According to r2SCAN+rVV10, the marcasite-type CuSe2 (010) surface (9.3 Å film) has a work function of 5.33 eV.
According to r2SCAN, the CoCuAl (110) surface [I4mm] (4.0 Å film) (remark: doubtful) has a work function of 4.51 eV.
According to LDA, the fluorite-type Al2Cu (111) surface (16.5 Å film) has a work function of 4.52 eV.
At the AM05 level, the K2NiF4-type Sr2MnO4 (001) surface (12.5 Å film) (remark: not the ground state; doubtful) shows a work function of 2.73 eV.
At the PBEsol level, the ScVGe4 (110) surface [F222] (6.5 Å film) shows a work function of 4.18 eV.
According to PBEsol, the C40 TaSi2 (0001) surface [P6422] (8.7 Å film) has a work function of 4.25 eV. In experiments on TaSi2 (P6222), the work function is 4.71 eV (298 K).
At the PBE level, the Cu2Ni3Sn2 (001) surface [C2/m] (14.5 Å film) shows a work function of 4.22 eV.
According to PBEsol, a (111) slab of Pd (about 9 Å thick, with Ag for the outermost Pd) has a work function of 4.80 eV.